DFT results

| compound | symmetry | method | E(lowest collinear) − E(spin spiral) [meV per magnetic atom] | magnitude of the spin-spiral wave vector q [° per nm] | spin-spiral wavelength λ [Å] | spin-spiral turn angle between the closest neighbors that turn, measured from collinear alignment [°] |
|---|---|---|---|---|---|---|
| Li$_2$CoCrO$_4$ | No. 166 | r²SCAN+U | 1.8 | 421 | 9 | 60 |